RhZn₅ [Immm] / r2SCAN (remark: the crystal is unstable) / energy to release solid Zn 0.01 eV per Zn atom
HoCrO₄ [I4₁/amd] / r2SCAN+U (remark: 4f levels left out) / calculated energy gap 0.38 eV
Pd15Cu4Cd [P4/mmm], (115) surface / r2SCAN / vacuum work function 5.04 eV
K2SiAs2 [Ibam] / r2SCAN+rVV10 / average volume per atom 29.0 Å³ per atom
TmMn₂O₅ [Pbam] / r2SCAN+U / ΔHf -2.71 eV/atom
MnNi₂ [I4₁/amd] / r2SCAN / density ρ 8.29 g/cm^3 / ΔE vs. competing phases 40 meV per atom / E_coh 4.37 eV/atom / density of states at the Fermi level 0.51 per eV per atom
Ba₃CaP₂Cl₂ [Cm] / r2SCAN+rVV10 / average volume per atom 32.3 Å³ per atom
Y₂O₂Te [I4/mmm] / r2SCAN+rVV10 / compression modulus 89 GPa
AgAlSnTe₄ [I4̄] / HSE06 / calculated energy gap 1.19 eV
chalcopyrite CdGeAs₂ [I4̄2d] / r2SCAN+rVV10 / average volume per atom 24.9 Å³ per atom
KCu₂NbS₄ [Ama2] / HSE06, with r2SCAN's spin-orbit correction / calculated bandgap of the PV cell absorber 2.68 eV
Ti₄Ni₂C [Fd3̄m] / r2SCAN / compression modulus 184 GPa
Ca₂As₃ [P2/c] / HSE06 / calculated smallest valence-to-conduction band separation at the same k-point 0.91 eV
ErTiSi [P4/nmm] / r2SCAN (remark: 4f moments left out) / net magnetization 0.16 μB per atom
La₂PtGe₃ [P3̄m1] / r2SCAN / density ρ 8.23 g/cm^3 / ΔE vs. competing phases -35 meV per atom / E_coh 5.26 eV/atom / density of states at the Fermi level 0.36 per eV per atom
Ta₃Ga₂ [P4/mbm], (111) facet / r2SCAN / surface energy γ 2.57 J m⁻²